DFT results

[r²SCAN-D4//ωB97X-D3(BJ)] the gas-phase dissociation Mo(O)Et → MoO + C2H5 (remark: not checked against measurements): dissociation energy at 0 K = 2.56 eV
[HSE06 on r²SCAN geometries] low-density a-InGaZnO₄ model with ρ = 5.53 g·cm⁻³, O atom (bonded to 2 Ga and 1 Zn; to 3 Ga and 1 Zn without the defect; 3.39 Å from the defect) at an O vacancy (charge +2; the missing O was bonded to 2 Ga and 1 Zn; nearest metals Ga at 1.8 Å, Zn at 2.0 Å, Ga at 2.1 Å, Ga at 3.3 Å and Ga at 3.7 Å) (remark: such values missed their lab check; a learned potential made the glass): ¹⁷O NMR quadrupolar coupling parameter C_Q = 5.40 MHz
[RPBE//rev-vdW-DF2] O₂ dissociation (O₂* → 2 O*) on Ir(111) with 2.9 preadsorbed CH₂CHCH₂ per nm², 1.03 nm² cell (remark: not checked against measurements): reaction energy with each species adsorbed separately = -2.14 eV
[ωB97M-V//ωB97X-D3(BJ)] gaseous La(OMe), name: methoxolanthanum (remark: not checked against measurements): adiabatic ionization energy = 5.28 eV, electron affinity (vertical) = 0.26 eV, EA_adiab = 0.32 eV, vertical photodetachment energy of the anion = 0.44 eV
[ωB97M-V/SMD//B3LYP-D4] the first transition state in the aqueous cleavage of the Si-O bond of Si(CH2SiH3)(OH)2-OSiH3 (a cluster model of a low-k film or a silane's monolayer) by OH⁻, 3 further explicit waters, etchant at 1 mol/L, associative path; at this point: Si-O forms: Wiberg bond order between the central Si and the leaving O = 0.62, intrinsic atomic orbital (IAO) charge on the Si center = 1.78 e, IAO partial charge of the leaving oxygen atom = -1.03 e, Wiberg index of the developing Si···O bond = 0.22
[r²SCAN+rVV10//rev-vdW-DF2] step in which adsorbed CH₃N(C)CH₂CN(CH₂)CH₃ and adsorbed O react to give adsorbed CH₃N(C)CH₂CN(CH)CH₃ and adsorbed OH on Ni(111) (remark: the same calculation in rev-vdW-DF2 missed its lab check): ΔE‡ from the separately adsorbed reactants = 1.11 eV
[r²SCAN+rVV10] wurtzite GaN with 6.25% B on the cation sublattice, stress-free, one quasi-random Ga45B3N48 cell, uniform polarization reversal through the layered hexagonal structure (remark: not checked against measurements): transition-state energy for polarization switching, relative to the initial polar state = 454.0 meV per formula unit, energy of the polarization-reversed state with respect to the starting state, for a fixed dopant arrangement = 0.0 meV per formula unit
[transition-state theory on HSE06-D3(BJ)//r²SCAN+rVV10] amorphous Si₃N₄ with surface densities of 4.3 NH₂ and 4.3 NH per nm², trimethylaluminium adsorbed, 1.16 nm² cell, gas at 10 Pa (remark: not checked against measurements; one patch of a glass that a learned potential made; the slab has a lower form): log10 θ_mol,eq (fractional, non-reactive) at 250 °C = 0.0
[scalar-relativistic CCSD(T)] an isolated pair of neutral B and Sr atoms, lowest electronic state found, relative to the separate atoms (remark: not checked against measurements): V(r = 0.125 Å) = 8975.1 eV, V(r = 0.15 Å) = 6476.9 eV, V(r = 0.2 Å) = 3746.7 eV, V(r = 0.25 Å) = 2419.9 eV, V(r = 0.3 Å) = 1667.3 eV, V(r = 0.35 Å) = 1165.7 eV
[hybrid DFT (HSE06)] C in Fd-3m, substitutional indium dopant (InC) (remark: not converged with the cell's size; not checked against measurements): spectral width of the emission at T = 300 K (e⁻ capture, initial q = 0) = 0.34 eV
[rev-vdW-DF2//r²SCAN+rVV10] sixfold-coordinated site on the α-AlF₃ (01-12) surface, ligand transfer F* + SiCl4 → Cl* + SiFCl3, which hands Cl to a top Al atom (originally bonded to 6 F; already with 2 Cl in place of as many F), 1.92 nm² cell (remark: not checked against measurements; other bonds change too; the ligand ends on another atom): reaction energy from the separated reactants to the separated products = 0.54 eV
[HISS + transition-state theory with r²SCAN prefactors] interstitial H₂ molecule in a-GaZnO with Ga:Zn = 5:1, mean over sites beside voids (remark: a learned potential made the glass; not checked against measurements): lg of the lowest-barrier H₂ hop rate in s⁻¹ at 100 °C and charge 0 = -0.2, lg of the lowest-barrier H₂ hop rate in s⁻¹ at 250 °C and charge 0 = 3.4, lg of the lowest-barrier H₂ hop rate in s⁻¹ at 400 °C and charge 0 = 5.3
[DFT (r2SCAN)] near-interface oxygen vacancy in the Al₂O₃/Ga-terminated GaAs(001) stack, 5.8 Å into the amorphous Al2O3 from interface 1, the upper cation-terminated (001) face of GaAs against Al2O3, total charge +1, reaction: H in the O vacancy → the vacancy + H on a nearby anion (remark: one path at one site in one model; an end point may not be fully relaxed; only H's modes are counted; not checked against measurements): ZPE correction to the forward barrier (H) = -0.046 eV, zero-point correction to the forward migration or reaction barrier for ²H = -0.033 eV, zero-point energy correction to the reverse barrier for hydrogen = -0.166 eV, ZPE correction to the reverse activation energy (D) = -0.118 eV, zero-point energy of the products minus that of the reactants, with hydrogen = 0.120 eV, zero-point energy correction to the reaction energy, with deuterium = 0.085 eV
[ωB97M-V//ωB97X-D3(BJ)] CH₃CHCl⁺ + H dissociation pathway of isolated C₂H₅Cl⁺, parent molecule: chloroethane (remark: not checked against measurements): E_diss at 0 K = 1.04 eV
[DFT-PBEsol] Ta in Im-3m, under a constant hydrostatic tension of 2 GPa: lattice constant a = 3.291 Å; vs observed: Ta (body-centered cubic, Im-3m) at ambient pressure: a = 3.303 Å (293 K)
[B2GP-PLYP-D3(BJ)//ωB97X-D3(BJ)] gas-phase ion-pair formation e⁻ + acnac → CH3CCHC(O)CH3⁻ + NMe⁺ (rearranged) + e⁻, parent molecule: the neutral radical of the 4-methylamino-3-penten-2-onato ligand (remark: not checked against measurements): Eth (thermochemical, 0 K) = 10.12 eV
[transition-state theory on rev-vdW-DF2//r²SCAN+rVV10] amorphous HfO₂ with 6.7 OH/nm², bis(ethylcyclopentadienyl)ruthenium adsorbed on a full inhibitor layer of aniline (bound by aniline + OH* → C6H6N* + H2O; 4.2 per nm²), less one molecule per cell,, 1.19 nm² cell (remark: not checked against measurements; one patch of a glass that a learned potential made; with estimated vibrations): Arrhenius activation energy Ea,des for desorption of the intact molecule, T = 250 °C = 0.57 eV, log10 of the rate coefficient for molecular desorption in s⁻¹ at 150 °C = 11.4, log10 of the rate coefficient for molecular desorption in s⁻¹ at 250 °C = 12.7
[r²SCAN + Boltzmann transport with a constant mean free path] Ir₂P in Fm-3m, r2SCAN structure (remark: not checked against measurements; the lattice has imaginary phonons at 295 K in one or more functionals): orbital contribution to the transverse MR ratio (3-axis avg., B·λ = 100 T·nm) = 0.44 %, orbital contribution to the transverse MR ratio (3-axis avg., B·λ = 1000 T·nm) = 16 %, longitudinal Lorentz-force magnetoresistance Δρ/ρ0 (three-axis mean, B × mean free path = 100 T nm) = 0.12 %, longitudinal Lorentz-force magnetoresistance Δρ/ρ0 (three-axis mean, B × mean free path = 1000 T nm) = 2.9 %
[transition-state theory on r²SCAN+rVV10] amorphous SiO₂ with 4.1 OH/nm², reaction O-H* + HfCpCl3 → O-HfCl3* + CpH (HfCpCl3 = trichloro(cyclopentadienyl)hafnium) at a full inhibitor layer of bis(dimethylamino)dimethylsilane (bound by SiMe2(NMe2)2 + H* → SiC4H12N* + C2H7N; 2.1 per nm²), less one molecule per cell,, 1.45 nm² cell, gas at 10 Pa (remark: not checked against measurements; one patch of a glass that a learned potential made; the reference layer relaxed to a lower form; the slab has a lower form; with estimated vibrations): lg(r_net / s⁻¹) per site, competing pathways excluded, T = 150 °C = -12.5, lg(r_net / s⁻¹) per site, competing pathways excluded, T = 250 °C = -10.6, lg(r_net / s⁻¹) per site, competing pathways excluded, T = 350 °C = -9.3
[r²SCAN+rVV10//rev-vdW-DF2] CH₂CH(CH)O adsorbed on the Pt (111) facet (remark: the same calculation in rev-vdW-DF2 missed its lab check; some starts fell apart, so it may be short-lived): formation energy w.r.t. CH₄(g) + H₂O(g) + H₂(g) = 4.14 eV
[hybrid DFT (HSE06)] ZrPbO₃ in Pbam, silver substitutional on lead (AgPb), on the 4h site with 8 O neighbours at a mean 2.73 Å (remark: less sure for a partly filled d or f shell; a charge may not be stable; the host's gap is unsure): E(-/3-) - E_VBM = 3.70 eV, E_CBM - E(-/3-) = 0.19 eV
[r²SCAN on HSE06 geometries] zircon-type HfSiO₄, vacancy on the silicon sublattice (VSi), charge +1, spin 3/2, about Cs symmetry, nucleus: O with 1 Si at 1.78 Å and 2 Hf at 2.20 to 2.29 Å, 4.59 Å from the atom with the most spin, mean of 2 alike (remark: this charge is never the stable one; a lower, rearranged state exists; the state is in doubt; the ground state is unsure): ¹⁷O CQ = -6.11 MHz, local spin population from Voronoi analysis = 0.452 electrons
[rev-vdW-DF2] AlMe2Cl adsorbed on bare NiSi(010), in the setting Pnma, whose b is the shortest axis, coverage 0.89 per nm², intact (remark: may include a relaxation of the slab itself; the thin slab distorts; the surface is metastable, as it has a lower form; at best metastable, as a reacted form is lower in r2SCAN+rVV10): shortest bond from adsorbate Al to surface Ni = 2.45 Å
[rev-vdW-DF2 on r²SCAN+rVV10 geometries] Hf adatom on a free-standing GaS monolayer containing a single top-layer S vacancy (remark: not checked against measurements; assumes that the spin changes freely; leaving the opening costs more): energy barrier for passing through the monolayer from its lowest-energy site = 3.48 eV
[r²SCAN+rVV10] amorphous Al2O3 with 7.2 F per nm², reaction AlCl* + F* + HCl(g) → AlCl2* + HF(g) at a top Al atom (originally bonded to 2 O and 2 F), 1.11 nm² cell (remark: not checked against measurements; a state may be metastable; one patch of a glass that a learned potential made; the surface is metastable, as it has a lower form): reaction energy of the ligand's uptake = 0.41 eV
[DFT (r2SCAN)] diamond cubic Si in Fd-3m, S on Si's site, in its lowest form at each charge: relaxation volume ΔV_rel of the 0 charge state = -1.1 Å³, dE_f/dε for biaxial strain in the (001) plane, tension positive, q = 0 = 9 meV/%, dE_f/dε (uniaxial stress ∥ [110], tensile ε > 0, q = 0) = 4 meV/%
[r²SCAN-D4//ωB97X-D3(BJ)] dissociative electron ionisation of an isolated SiFCl₂I molecule into SiFCl₂⁺, atomic iodine and 2 outgoing electrons (remark: not checked against measurements): Eth (thermochemical, 0 K) = 11.36 eV
[r²SCAN ΔSCF] rocksalt MgO, hydrogen interstitial defect (Hᵢ), charge -1, atom: Mg with 1 H at 1.76 Å and 6 O at 2.14 to 2.25 Å, 1.8 Å from the defect (remark: such values missed their lab check, which had only other elements; the frozen core may make Mg's shifts 10 to 20% too large): Mg 2p core-level binding energy shift from the defect-free crystal = -0.43 eV, initial-state contribution to the Mg 2p core-level shift relative to the perfect crystal = -0.36 eV, core-hole screening component of the magnesium 2p XPS chemical shift vs. the defect-free crystal = -0.07 eV
[LAK on r²SCAN geometries] amorphous In-Ga-Zn oxide (In:Ga:Zn = 1:1:2), O atom (of a hydroxyl; neighbours Zn at 2.05 Å (which has 5 O), In at 2.24 Å (6 O), Zn at 2.24 Å (4 O); H at 0.972 Å; 0.97 Å from the defect) at interstitial H (charge -1; as a hydroxyl; nearest metals Zn at 2.5 Å, In at 2.6 Å, Zn at 2.6 Å, Zn at 2.9 Å and Zn at 3.0 Å) (remark: such values missed their lab check; a learned potential made the glass; it may ionize in a larger cell; metals trap two of the electrons, and in HSE06 such forms are almost never as stable as charge +1; includes a lasting rearrangement of the glass): ¹⁷O NMR quadrupolar coupling parameter C_Q = -6.15 MHz, electric-field-gradient (EFG) asymmetry η = 0.16
[rev-vdW-DF2] H adatom on Mo(110) precovered with 12.5 CO per nm², 1.12 nm² cell (remark: this method missed its lab check on clean surfaces): formation energy referenced to gas-phase H₂ = -0.16 eV, adsorption energy relative to that on the clean surface (positive = destabilized) = 0.55 eV
[CCSD(T)//ωB97X-D3(BJ)] the gas-phase dissociative ionization e⁻ + AlMe(OMe)2 → AlMe(OMe) + OCH3⁺ (rearranged) + 2 e⁻ (remark: not checked against measurements): Eth (thermochemical, 0 K) = 12.15 eV
[ωB97M(2)//PBE0-D3(BJ)] gas-phase reaction AlH2(iPr-amd) → AlH(iPr-amd) + H, iPr-amd: N,N'-diisopropylacetamidinate (remark: not checked against measurements): molar enthalpy of reaction at 298 K = 368.5 kJ mol⁻¹